Calculated properties

formula	symmetry	functional	remark	formation energy per atom [eV atom⁻¹]
B5P3BiSb	R3m	PET-OMat-S (machine-learned potential)	-	0.20
SrAgP	P-6m2	SevenNet-0 (machine-learned potential)	-	-0.75
Mg2YSi2	I4/mmm	DFT-PBEsol	-	-0.40
RbAlSe2	I4/mcm	optB88-vdW	-	-1.32
In7P2As2Sb3	I-4m2	DFT-r2SCAN	-	-0.29
NbCu2	I4/mmm	RPA@r²SCAN	-	0.08
ZrVAl2	P4/mmm	DFT-PBEsol	-	-0.26
Cd4SnSiO8	P2/m	DFT-PBEsol	-	-1.54
Hf2W3Mn	R-3m	DFT-HSE06	-	0.18
Y2ZnGa	Amm2	r²SCAN+SOC	-	-0.56
Mg2Zn4SeS4Te	P3	DFT-HSE06	-	-1.07
CdBi4Sb4Se	R3m	DFT-PBEsol	doubtful: it relaxed to a cell whose proportions differ from the given one's by over 8%	0.05
Cs2Nb2TeSSe4	P1	r²SCAN-L	doubtful: it includes the strain energy of another functional's geometry	-1.00
Ni2CuAl3	Cmmm	RPA@r²SCAN	-	-0.50
ScGaF6	R-3	PET-MAD-S 1.6 (machine-learned potential)	-	-3.60
Na2PtI6	R-3	DFT-r2SCAN	doubtful: it includes the strain energy of another functional's geometry	-0.92